Simulation summary

We ran harmonic transition-state theory on optB88-vdW//rev-vdW-DF2 on the Rh(CH2CHCH2)3* + H* → Rh(CH2CHCH2)2* + CH3CHCH2* step on the (110) surface of RhAl with mixed Al/Rh termination (remark: the same calculation in rev-vdW-DF2 missed its lab check on barriers; the saddle is only one stage's, and another may be higher; DFT didn't follow the whole path) and found that its log10 of the forward rate constant in s⁻¹ at 200 °C, per site at unit coverages is 5.5, its log10 of the forward rate constant in s⁻¹ at 300 °C, per site at unit coverages is 6.9, its log10 of the forward rate constant in s⁻¹ at 400 °C, per site at unit coverages is 7.9 and its log10 of the reverse rate coefficient in s⁻¹ per surface site at 300 °C, for unit coverages of the reacting species is -11.4. When PO* + * → O* + P* on Al/Ir-terminated IrAl(110), with * a surface site is calculated with harmonic transition-state theory on optB88-vdW//rev-vdW-DF2 (remark: the same calculation in rev-vdW-DF2 missed its lab check on barriers), the log10(k1/s⁻¹), forward step, T = 200 °C is 6.8, the log10(k1/s⁻¹), forward step, T = 300 °C is 7.8, the log10(k1/s⁻¹), forward step, T = 400 °C is 8.6 and the log10 of the reverse rate coefficient in s⁻¹ per surface site at 300 °C, for unit coverages of the reacting species is 7.3. When the reaction MoCp(CO)2(NO)* + O* → MoCp(CO)(NO)* + CO2* on Mo(321) is calculated with harmonic transition-state theory on rev-vdW-DF2 (remark: this method missed its lab check on barriers; only an estimate, as no saddle converged; further bonds break past the saddle), the log10 of the forward rate constant in s⁻¹ at 200 °C, per site at unit coverages is -11.6, the log10 of the forward rate constant in s⁻¹ at 300 °C, per site at unit coverages is -6.9, the log10 of the forward rate constant in s⁻¹ at 400 °C, per site at unit coverages is -3.6 and the log10 of the reverse rate coefficient in s⁻¹ per surface site at 300 °C, for unit coverages of the reacting species is 1.6. When the reaction Mo(CH3NCH2)(N(CH3)2)3* → Mo(N(CH3)2)3* + CH3NCH2* on Si-terminated hexagonal MoSi2(10-11) is calculated with harmonic transition-state theory on optB88-vdW//rev-vdW-DF2 (remark: the same calculation in rev-vdW-DF2 missed its lab check on barriers; no saddle, as the path falls straight to the products), the log10(k1/s⁻¹), forward step, T = 200 °C is 13.0, the log10(k1/s⁻¹), forward step, T = 300 °C is 13.1, the log10(k1/s⁻¹), forward step, T = 400 °C is 13.1 and the log10 of the reverse rate coefficient in s⁻¹ per surface site at 300 °C, for unit coverages of the reacting species is 1.6. We ran harmonic transition-state theory on r2SCAN+rVV10//rev-vdW-DF2 on the reaction CCHCHCO* → CHCHC* + CO* on Rh(211) (remark: the same calculation in rev-vdW-DF2 missed its lab check on barriers; the slab's lower magnetic state isn't used) and found that its log10(k1/s⁻¹), forward step, T = 200 °C is 11.5, its log10(k1/s⁻¹), forward step, T = 300 °C is 11.9, its log10(k1/s⁻¹), forward step, T = 400 °C is 12.2 and its log10 of the reverse rate coefficient in s⁻¹ per surface site at 300 °C, for unit coverages of the reacting species is 1.0. When the reaction CH2NH2* → CH2NH* + H* on Si-terminated ZrSi2(021) (axes c < a < b) is calculated with harmonic transition-state theory on optB88-vdW//rev-vdW-DF2 (remark: the same calculation in rev-vdW-DF2 missed its lab check on barriers), the log10(k1/s⁻¹), forward step, T = 200 °C is 1.2, the log10(k1/s⁻¹), forward step, T = 300 °C is 3.3, the log10(k1/s⁻¹), forward step, T = 400 °C is 4.8 and the log10 of the reverse rate coefficient in s⁻¹ per surface site at 300 °C, for unit coverages of the reacting species is 3.0. We ran harmonic transition-state theory on RPBE//rev-vdW-DF2 on the conversion of adsorbed CH2CHC(CCH)CHC and adsorbed oxygen into adsorbed CHCHC(CCH)CHC and adsorbed OH on Ru(10-15) and found that its log10 of the forward rate constant in s⁻¹ at 200 °C, per site at unit coverages is -4.8, its log10 of the forward rate constant in s⁻¹ at 300 °C, per site at unit coverages is -1.6, its log10 of the forward rate constant in s⁻¹ at 400 °C, per site at unit coverages is 0.6 and its log10 of the reverse rate coefficient in s⁻¹ per surface site at 300 °C, for unit coverages of the reacting species is 0.7. When the reaction ScCl2* + H* → ScCl* + HCl* on Al/Sc-terminated Al3Sc(111) is calculated with harmonic transition-state theory on rev-vdW-DF2 (remark: this method missed its lab check on barriers; only an estimate, as no saddle converged), the log10 of the forward rate constant in s⁻¹ at 200 °C, per site at unit coverages is -15.6, the log10 of the forward rate constant in s⁻¹ at 300 °C, per site at unit coverages is -10.3, the log10 of the forward rate constant in s⁻¹ at 400 °C, per site at unit coverages is -6.5 and the log10 of the reverse rate coefficient in s⁻¹ per surface site at 300 °C, for unit coverages of the reacting species is 11.4.